mBEEF run on Ge2Hf2PTiZr3 (Amm2) finished: atomic volume = 18.3 Å3/atom
r2SCAN-L run on BeMgP4Si2 (I-4) finished: atomic volume = 18.6 Å3/atom
MACE-MPA-0 (machine-learned potential) run on half-Heusler TiIrAs (F-43m) finished: atomic volume = 17.7 Å3/atom
r²SCAN run on Hf5AlPb2 (I4/mcm) finished: atomic volume = 21.5 Å3/atom